DFT results

Ag on Cd's site in zinc-blende CdTe (space group F-43m) (charge -1) was studied in r2SCAN, where its Te Bader charge averaged over 4 atoms located 2.8 Å from the center of the defect equals -0.53 e and its Cd Bader charge averaged over 11 atoms located 4.6 Å from the center of the defect equals 0.59 e.